r2SCAN run on La5Th3Ge6 in R3, species: Ge O2 finished: reaction energy with solid Ge, positive when exothermic = 1.71 eV per Ge atom, relative mass increase Δm/m0 for the first Ge uptake step = 3.0 %, exothermicity of the O₂ uptake reaction = 12.47 eV per molecule, first-step gravimetric O₂ capacity = 1.3 %